1. NbCrPt14 [P-1]: PBEsol average nearest-neighbor distance around Cr (CN = 12) 2.736 Å
2. CrMo₂Pd₄Pt₄W [Pmm2]: PBEsol average nearest-neighbor distance around Cr (CN = 12) 2.720 Å
3. Co₂CrFe [C2/m]: PBEsol average nearest-neighbor distance around Cr (CN = 12) 2.438 Å, average nearest-neighbor distance around Fe (CN = 12) 2.431 Å